Simulation summary

## Al<sub>3</sub>AuK<sub>2</sub>Te<sub>6</sub> (Ibam, orthorhombic)
DFT-r2SCAN results
ρ: 4.79 g/cc
ΔE vs. competing phases: 57 meV per atom
cohesive energy of the solid: 3.18 eV per atom

## Ho<sub>3</sub>AsSeS (P6<sub>3</sub>mc, hexagonal)
r²SCAN+rVV10 results
ρ: 8.39 g/cc
ΔE vs. competing phases: 26 meV per atom
DOS at the Fermi level: 0.27 per eV per atom

## CsTe2O6 (R-3m)
DFT-r2SCAN results
ρ: 5.69 g/cc
ΔE vs. competing phases: -99 meV per atom
cohesive energy of the solid: 3.77 eV per atom

## InNaSeS (R3m, rhombohedral)
r²SCAN+rVV10 results
ρ: 4.67 g/cc
ΔE vs. competing phases: 9 meV per atom
cohesive energy of the solid: 3.45 eV per atom

## HfNb3Zn (I4mm)
DFT-r2SCAN results
ρ: 9.64 g/cc
cohesive energy of the solid: 5.49 eV per atom
DOS at the Fermi level: 0.994 per eV per atom

## FeMnTiSi (F-43m, cubic)
DFT-r2SCAN results
ρ: 6.72 g/cc
ΔE vs. competing phases: 101 meV per atom
cohesive energy of the solid: 4.72 eV per atom
DOS at the Fermi level: 0.73 per eV per atom

## HfMg<sub>2</sub>B<sub>6</sub> (P6/mmm, hexagonal)
DFT-r2SCAN results
ρ: 5.53 g/cc
ΔE vs. competing phases: 22 meV per atom
cohesive energy of the solid: 5.67 eV per atom
DOS at the Fermi level: 0.19 per eV per atom

## MoTiGdCaO<sub>6</sub> (P2<sub>1</sub>, monoclinic)
r²SCAN+U results
ρ: 6.04 g/cc
ΔE vs. competing phases: 26 meV per atom

## BeNi<sub>2</sub>Si<sub>2</sub> (P-3m1, trigonal)
DFT-r2SCAN results
ρ: 5.41 g/cc
ΔE vs. competing phases: -22 meV per atom
cohesive energy of the solid: 4.96 eV per atom
DOS at the Fermi level: 0.21 per eV per atom

## Sn<sub>2</sub>CuRh<sub>2</sub>ZrHfLi (R3m, rhombohedral)
r²SCAN+rVV10 results
ρ: 9.90 g/cc
ΔE vs. competing phases: 28 meV per atom
cohesive energy of the solid: 5.31 eV per atom

## CuPSe (Pnma, orthorhombic)
DFT-r2SCAN results
ρ: 4.97 g/cc
cohesive energy of the solid: 3.45 eV per atom
DOS at the Fermi level: 0.181 per eV per atom

## Mg<sub>20</sub>Ag<sub>3</sub>Lu<sub>6</sub>Li<sub>3</sub>S<sub>32</sub> (R32, rhombohedral)
DFT-r2SCAN results
ρ: 4.08 g/cc
ΔE vs. competing phases: 22 meV per atom
cohesive energy of the solid: 4.32 eV per atom

## ZnHg<sub>3</sub>As<sub>2</sub>Br<sub>2</sub> (Pc, monoclinic)
DFT-r2SCAN results
ρ: 6.18 g/cc
ΔE vs. competing phases: 19 meV per atom
cohesive energy of the solid: 1.78 eV per atom

## chalcopyrite silver gallium telluride
r²SCAN+rVV10 results
ρ: 5.96 g/cc
ΔE vs. competing phases: -25 meV per atom
cohesive energy of the solid: 3.10 eV per atom
experimental value: density 6.05 g/cm³ (chalcopyrite, X-ray), cohesive energy 2.81 eV per atom (mass spectrometry)

## LaRhC2 (P41)
r²SCAN+rVV10 results
ρ: 7.34 g/cc
ΔE vs. competing phases: -35 meV per atom
cohesive energy of the solid: 6.82 eV per atom

## Cs2SnSb2 (Ibam)
DFT-r2SCAN results
ρ: 4.34 g/cc
ΔE vs. competing phases: -16 meV per atom
cohesive energy of the solid: 2.47 eV per atom

## MnAg3 (P4/nmm)
DFT-r2SCAN results
ρ: 9.36 g/cc
ΔE vs. competing phases: 41 meV per atom
cohesive energy of the solid: 2.93 eV per atom
DOS at the Fermi level: 0.34 per eV per atom

## Si3As2Se8 (Pccm)
rev-vdW-DF2 results
ρ: 4.13 g/cc
ΔE vs. competing phases: 94 meV per atom
DOS at the Fermi level: 0.18 per eV per atom

## Ga<sub>3</sub>ZnON<sub>3</sub> (P3m1, trigonal)
DFT-r2SCAN results
ρ: 5.99 g/cc
ΔE vs. competing phases: 5 meV per atom
cohesive energy of the solid: 4.27 eV per atom

## WBa<sub>6</sub>O<sub>6</sub>F<sub>6</sub> (R-3, rhombohedral)
DFT-r2SCAN results
ρ: 5.62 g/cc
ΔE vs. competing phases: 84 meV per atom
cohesive energy of the solid: 5.68 eV per atom

## Pd<sub>2</sub>MgDy<sub>2</sub> (P4/mbm, tetragonal)
DFT-r2SCAN results
ρ: 8.52 g/cc
ΔE vs. competing phases: -1 meV per atom
DOS at the Fermi level: 0.68 per eV per atom

## V<sub>4</sub>SiC<sub>3</sub> (P6<sub>3</sub>/mmc, hexagonal)
DFT-r2SCAN results
ρ: 5.52 g/cc
ΔE vs. competing phases: 66 meV per atom
cohesive energy of the solid: 6.34 eV per atom
DOS at the Fermi level: 0.71 per eV per atom

## Hg<sub>2</sub>ScLaLi<sub>2</sub>Sb<sub>4</sub> (P-3m1, trigonal)
DFT-r2SCAN results
ρ: 6.75 g/cc
ΔE vs. competing phases: 46 meV per atom
cohesive energy of the solid: 2.93 eV per atom

## TaHfCAs (P-6m2, hexagonal)
DFT-PBEsol results
ρ: 12.73 g/cc
ΔE vs. competing phases: 13 meV per atom
DOS at the Fermi level: 0.166 per eV per atom